First-principles data

DFT-r2SCAN gives cubic Pa2TcGa (Fm-3m, cubic) an energy of formation of -0.06 eV/atom. r²SCAN+rVV10 gives monoclinic Te2S4 (C2/m, monoclinic) a shear modulus of 9 GPa and a Young's modulus of 23 GPa. DFT-r2SCAN predicts that tetragonal Fe4Co4C (I4/mmm, tetragonal) has an energy of formation of 0.05 eV/atom. DFT-r2SCAN gives orthorhombic FeRu2P3 (Pnma, orthorhombic) a net moment of 0.00 μB/atom.